Computed values

crystal	symmetry	case	functional	remark	result	experiment
SnSSe	Cm	sheet, 1 layer	vdW-DF-C09	doubtful	ionization potential 6.20 eV	-
Mo2WO9	Cmmm	-	DFT-r2SCAN	doubtful: the gap is so narrow that the bands may be inverted	me* 0.23 m0	-
Al2In2BP5	Cm	-	DFT-r2SCAN	-	ρ 3.675 g/cm^3; mean nearest-neighbor separation 2.254 Å; unit-cell edge length a 12.75 Å; unit-cell edge length b 3.825 Å; unit-cell parameter c 9.464 Å; angle between the a and c axes of the conventional cell 118.4 degrees	-
K3NaSe2O6	P-3	-	DFT-PBEsol	-	me* 1.36 m0	-
TiNiCu	I4mm	(110) facet, film 6.5 angstroms in thickness	DFT (LDA)	-	density of states within about 0.2 eV of the Fermi energy 0.712 states/eV per atom	-
rutile-type manganese(II) fluoride	-	Fe dopant on a Mn site, 1/8 substitution	DFT-PBEsol	-	total spin magnetic moment of the cell 1 μB; largest local magnetic moment (spin contribution) 4.415 μB	-
In2PSb	R3m	(11-20) facet, film 6.7 angstroms in thickness	DFT-PBE	-	mean nearest-neighbor separation 2.642 Å; slab thickness between the outermost nuclei 5.276 Å; separation of the closest pair of atoms 2.542 Å	-
GeSiCSn	P6_3mc	-	DFT-PBEsol	-	density of states within about 0.4 eV of the Fermi energy 0.092 states/eV per atom	-
altaite (lead telluride)	-	In dopant on a Pb site, 1/16 substitution	DFT (LDA)	doubtful	total spin magnetic moment of the cell 0.410 μB; largest local magnetic moment (spin contribution) 0.087 μB	-
face-centered cubic platinum	-	-	PET-OMAD-S (machine-learned potential)	-	shear modulus (VRH average) 39.67 GPa; VRH Young's modulus 113.3 GPa; single-crystal elastic constant C11 296.9 GPa; single-crystal elastic constant C12 246.9 GPa; single-crystal elastic constant C44 54.09 GPa; isotropic Poisson ratio (VRH) 0.428	shear modulus = 61 GPa (fcc, commercial purity), Young's modulus = 168 GPa (293 K), C11 = 346.7 GPa (cubic, single crystal), C12 = 251 GPa (cubic, single crystal, 298 K), C44 = 77 GPa (fcc), Poisson's ratio = 0.39
WMo3Se6Te2	P3m1	-	PBE+D3(BJ)	-	unit-cell edge length a 3.327 Å; unit-cell parameter c 25.95 Å	-
Y2LaScSi4O14	C2	-	DFT-PBEsol	doubtful: it includes the strain energy of another functional's geometry	energy relative to the composition-weighted average of YScSi2O7 and YLaSi2O7 in their C2 forms 21.41 meV/atom	-